Calculated properties

LAK on r2SCAN geometries gives an In atom (neighbours O at 2.12, 2.14, 2.16, 2.18 and 2.63 Å; H at 1.92 Å; nearest metal Ga at 3.11 Å; 1.92 Å from the defect) at interstitial H (charge -1; as H on metal; nearest metals In at 1.9 Å, In at 2.0 Å, Ga at 2.8 Å, Ga at 3.0 Å and In at 3.1 Å) in amorphous 10:1:1 indium-gallium-zinc oxide (remark: such values missed their lab check, which had only other elements; a learned potential made the glass; usually not the lowest form at this charge) a ¹¹⁵In NQCC (C_Q) of -178 MHz and an EFG tensor asymmetry of 0.47. harmonic transition-state theory on RPBE//rev-vdW-DF2 gives the reaction SiI3CH3* → SiI2CH3* + I* on Si-terminated hexagonal MoSi2(10-11) (remark: the surface itself rearranges) a log10 of the reverse reaction rate per site in s⁻¹ at unit coverages and 300 °C of 2.1 and a log10 of the reactive uptake coefficient per gas-surface collision at T = 300 °C of -13.1. B2GP-PLYP-D3(BJ)//ωB97X-D3(BJ) predicts that gaseous ScBr (name: scandium monobromide) (remark: not checked against measurements; a ground state's spin is unsure) has an IE_v of 6.50 eV, an adiabatic ionization energy (AIE) of 6.46 eV, an electron affinity at the fixed neutral geometry of 1.14 eV and an adiabatic electron affinity (AEA) of 1.21 eV. HISS gives an O vacancy near the interface of Al2O3 on GaN(0001) (1.1 Å into the amorphous Al2O3 from interface 1, the Ga face, (0001), of GaN against Al2O3, at a site bonded to 2 Al + 1 Ga, Fermi level at the VBM of GaN, against O2 molecules) (remark: one site in one model; includes a wider rearrangement of the stack; a lower structure may be missing; not checked against measurements) a ΔEf, charge state +2 of 0.17 eV. TASK on r2SCAN geometries gives zinc-blende SiC (3C, F-43m) containing 7.6×10²⁰ Te atoms/cm³ in place of 1.56% of the C atoms (periodic array of neutral dopants, at the undoped r2SCAN lattice, no spin-orbit coupling) (remark: not checked against measurements) a doping-induced valence band edge shift (aligned at the host cores) of 0.022 eV, a valence-band-edge spectral weight after doping of 93 %, a VBM weight on Te of 6.6 %, a shift of the conduction band minimum on doping, referenced to the host atomic cores of -0.171 eV, a spectral weight retained by the conduction band edge of 97 % and a Te character of the CBM of 2.5 %. LC-ωPBE-D3(BJ)/SMD//B3LYP-D4 gives the reaction of H2O with SiH(OH)2(GeH3) in water to give Si(OH)3(GeH3) and H2 (undissociated molecules at 1 mol/L in pure water, no explicit solvent) (remark: checked against only a few measurements) a free-energy change ΔG from reactants to products at 25 °C of -85.9 kJ mol⁻¹. r2SCAN + one-dimensional multiphonon theory with HSE06 coupling predicts that a N vacancy adjacent to a Si vacancy in beta-Si3N4 (on the N site with 3 Si neighbours at a mean 1.73 Å, net spin 1 μB at charge 0 and 0 μB at charge -1, in a metastable form at charge -1) (remark: from an extrapolated curve; other routes probably dominate; such values missed their lab check badly, and real capture can be far faster) has a direct MPE hole capture cross section at 300 K (initial charge -1) of 1.1e-16 cm². optB86b-vdW on r2SCAN geometries predicts that vacancy-mediated migration of Ta in tetragonal CuAl2 [I4/mcm] (on Al's site, paired with a vacancy of Al, rich limits set by the pure elements or spontaneous vacancies, ignoring other compounds) (remark: the same calculation in r2SCAN missed its lab check; diffusion in real samples may be far faster) has an Ea for diffusion, equilibrium cv, Cu-rich of 1.88 eV and an Ea for diffusion, equilibrium cv, Al-rich of 2.12 eV. r2SCAN+rVV10 gives a single Ru adatom on W(110) with both in-plane lattice constants reduced by 3% a nearest-neighbor W distance at the saddle point of the minimum-barrier hop of 2.35 angstrom, a height above the topmost atom of the clean surface at the saddle point of the lowest-barrier hop of 1.89 angstrom, a Bader charge at the transition state of the lowest-barrier hop of -0.51 e and an adatom spin moment magnitude (Hirshfeld) at the lowest-barrier hopping saddle point of 0.00 Bohr magnetons. r2SCAN gives a Zr atom (bonded to 5 O at 2.04 to 2.15 Å and 2 Pt at 2.83 to 3.41 Å; 2.5 Å into the amorphous ZrO2 from the electrode's outer plane) in a stack of Pt(111)/a-ZrO2/Pt(111) (remark: one small model of the interface) a ground-state atoms-in-molecules (AIM) charge on Zr of 2.57 e and a number of extra electrons on the core-ionised atom in bands within approximately 1 eV of the Fermi level of 0.18. r2SCAN+rVV10 gives the band of the antisymmetric deformation of SiH3 bonded to Si (4 modes per cell) at the reacting site after the step Si2H6(g) → SiH3* + SiH3* (at the two atoms of one dimer (bare Si and bare Si)) on Si0.25Ge0.75(001)(2×1) with chemisorbed H on all spectator sites (2.5 nm² cell) (remark: the product may have lower forms) a harmonic wave number of the lowest-energy mode in the band of 933 cm-1 and an ω_harm (highest mode of the band) of 939 cm-1. scalar-relativistic CCSD(T) gives an isolated pair of neutral Cr and Fe atoms (lowest electronic state found, head-on collision, by centre-of-mass energy) (remark: not checked against measurements) a classical turning point at 100 eV of 0.887 angstrom, a classical turning point at 300 eV of 0.692 angstrom, a classical turning point at 1000 eV of 0.510 angstrom and a classical turning point at 3000 eV of 0.350 angstrom.